Simulation summary

At the DFT (r2SCAN) level, an ordered alloy formed by replacing 1 out of every 8 N atoms with Sb in Al1 N1 (P63mc) (hexagonal wurtzite, P3m1-symmetric Al8N7Sb cell with no net charge, shear deformation in the (10-10)[-12-10] system, otherwise stress-free) shows a distance between the Al-N neighbours that the load stretches most (at 17.5% shear strain) of 2.189 Å, a distance between the Al-N neighbours that the load stretches most (at 19.2% shear strain) of 2.267 Å and a distance between the Al-N neighbours that the load stretches most (at 20.1% shear strain) of 2.332 Å.